## cubic ordered Mg$_{0.125}$Zn$_{0.875}$Se [F$\bar{4}$3m, cubic], Ru dopant on a Mg site, alloy with ordered site occupancies
r²SCAN results
remark: this charge state isn't settled
r$_{min}$(Ru–Se), charge state q = 0: 2.52 Å
displacement of Ru from the lattice site in charge state 0: 0.01 Å